Formula; Symmetry; Case; Functional; Remark; Result
O-deficient orthorhombic Pca2_1 ZrO2 with uncompensated vacancies on 3.12% of the O sites; -; (001) film at -2% biaxial strain, Zr32O62 cell, single domain, axis 1 the long one and 3 along the polarization as counted from fluorite; r2SCAN+rVV10; not checked against measurements; "elastic constant C11 429 GPa; elastic constant C22 375 GPa; elastic constant C33 369 GPa; elastic constant C23 135 GPa; elastic constant C13 133 GPa; elastic constant C12 195 GPa"
gas-phase dissociation BCl2(OPh)⁺ → BCl2⁺ + OPh; -; -; ωB97M-V//ωB97X-D3(BJ); not checked against measurements; dissociation energy at 0 K 3.44 eV
alpha-GaN; -; point defect Al_Ga, charge 0, atom: N with 1 Al at 1.89 Å and 3 Ga at 1.96 Å, 1.9 Å from the defect; r2SCAN meta-GGA; -; "Bader charge of N (ground state) -1.81 e; change in the Bader charge of N (from the perfect crystal) -0.20 e"
amorphous mixed oxide of indium, gallium and zinc in the atomic proportions 2:2:1; -; "Ga atom (bonded to 5 O; to 4 O without the defect; 3.60 Å from the defect) at interstitial H (charge +1; as a hydroxyl; nearest metals Ga at 2.4 Å, In at 2.6 Å, In at 2.7 Å, In at 3.0 Å and Ga at 3.3 Å)"; r2SCAN meta-GGA; "such values missed their lab check; a learned potential made the glass; includes a lasting rearrangement of the glass; the sign means little, as η is near 1"; "quadrupole coupling C_Q of ⁷¹Ga -22.9 MHz; field-gradient asymmetry η 0.95"
α-phase Al2O3(0001) surface after hydroxylation, with an areal density of bridging OH of 15.3 nm⁻²; -; "reaction O-H* + O-MoF5* → (O)2MoF4* + HF (later ligand exchange; following O-H* + MoF6 → O-MoF5* + HF; the grafted Mo is bonded to one O of the surface), 1.37 nm² cell"; r2SCAN+rVV10; -; "zero-point correction to the activation barrier -0.10 eV; zero-point correction to the reaction energy (to the separated products) -0.10 eV"
alpha-quartz GeO2; P3121; Ru on Ge's site; DD-RSH-CAM; "less sure for a partly filled d or f shell; the host's gap may be too wide"; "transition level above valence band (-1/-3) 7.91 eV; transition level below conduction band (-1/-3) 0.75 eV"
H–Ca pair (neutral atoms, isolated); -; lowest electronic state found; scalar-relativistic r2SCAN; -; "highest occupied orbital energy (0.25 Å apart) -3.37 eV; highest occupied orbital energy (0.3 Å apart) -3.21 eV; highest occupied orbital energy (0.35 Å apart) -3.15 eV; highest occupied orbital energy (0.4 Å apart) -3.16 eV; highest occupied orbital energy (0.45 Å apart) -3.20 eV; highest occupied orbital energy (0.5 Å apart) -3.26 eV"
Ca-substituted polar orthorhombic HfO2 with Ca on 3.12% of cation sites and 1.56% of the O sites vacant to compensate it; -; (001) film at -3% biaxial strain, one quasi-random Hf31CaO63 cell, lowest unconstrained path found for polarization reversal in 32 formula units; DFT (PBEsol); "not checked against measurements; the path passes a structure below both polar states"; switching barrier 24.7 meV per formula unit
clean (0001) surface of ruthenium; -; "HfCl4 adsorbed on a full inhibitor layer of thiophene (bound by thiophene → C4H4S*; 2.5 per nm²), less one molecule per cell,, 1.57 nm² cell, gas at 10 Pa"; transition-state theory on r2SCAN+rVV10; "not checked against measurements; with estimated vibrations"; log10 of the equilibrium fractional coverage by the intact molecule, ignoring reactions (250 °C) 0.0
product complex for the gas-phase ligand-exchange reaction Al(CH3)3 + Si2H6 → AlH(CH3)2 + CH3SiH2SiH3; -; singlet; ωB97X-D3(BJ); -; "Al-C distance (bond that the reaction breaks) 3.63 Å; Al-C Mayer bond order (bond that the reaction breaks) 0.00; Si-H distance (bond that the reaction breaks) 2.80 Å; Si-H Mayer bond order (bond that the reaction breaks) 0.02; Al-H distance (bond that the reaction forms) 1.61 Å; Al-H Mayer bond order (bond that the reaction forms) 0.87"
attack of H3PO4 on Si(OH)3-OSn(OH)3 (a cluster representing tin silicate) that breaks the Si–O bond in water; -; 3 further explicit waters, etchant at 1 mol/L, an alternative to the lowest path found, associative path; PBE0-D3(BJ)/SMD//B3LYP-D4; "this method missed its lab check; the metal has fewer neighbors than in many solids, so may react far more easily than its film; the metal may hold too few waters; forms with a further bridge, which can be much lower, were left out"; Gibbs energy barrier at 25 °C (largest rise from the reactants or any minimum reached first) 55.5 kJ/mol
one Hf atom on free-standing monolayer 1H-WSe2 with two Se vacancies, one in each face and as close as they can be; -; -; rev-vdW-DF2 on r2SCAN+rVV10 geometries; the same calculation in r2SCAN+rVV10 missed its lab check; "binding energy (at its deepest site, against the free atom, positive if bound) 5.54 eV; energy relative to the free atom (at the transition state for passing through) -2.49 eV; energy relative to an adatom on the pristine sheet (at its deepest site) -3.90 eV; energy relative to an adatom on the pristine sheet (at the transition state for passing through) -0.84 eV"